Calculated properties

G0W0@ωB97X-D3(BJ)//ωB97X-D3(BJ) run on gaseous Co(CO)(NO)(thf), name: carbonyl(nitrosyl)(tetrahydrofuran)cobalt (remark: not checked against measurements; spin-contaminated) finished: binding energy of occupied level 31 (counted from the highest, with levels of like energy grouped) = 20.9 eV, binding energy of occupied level 32 (counted from the highest, with levels of like energy grouped) = 21.3 eV, binding energy of occupied level 33 (counted from the highest, with levels of like energy grouped) = 24.9 eV, binding energy of occupied level 34 (counted from the highest, with levels of like energy grouped) = 26.1 eV, binding energy of occupied level 35 (counted from the highest, with levels of like energy grouped) = 33.1 eV, binding energy of occupied level 36 (counted from the highest, with levels of like energy grouped) = 33.2 eV
G0W0@ωB97X-D3(BJ)//ωB97X-D3(BJ) run on gaseous MoCl5(py), name: pentachloro(pyridine)molybdenum (remark: not checked against measurements) finished: binding energy of occupied level 31 (counted from the highest, with levels of like energy grouped) = 25.0 eV, binding energy of occupied level 32 (counted from the highest, with levels of like energy grouped) = 26.3 eV, binding energy of occupied level 33 (counted from the highest, with levels of like energy grouped) = 30.3 eV